bare Cu(111), reaction TaCl5 → TaCl4* + Cl*, 0.88 nm² cell
functional: r2SCAN+rVV10
Ta–Cl separation at the saddle point for the bond that breaks: 3.07 Å
lower bound on the imaginary frequency of the transition state: 92 cm⁻¹
zero-point energy correction to the transition-state energy relative to the separated reactants: -0.01 eV